TaNb3Cr8 (P3m1) was studied in MACE-MPA-0 (machine-learned potential), where its cell volume per atom equals 14.1 Å³/atom.
Al4P3As (I212121) was studied in PBE, where its cell volume per atom equals 21.5 Å³/atom.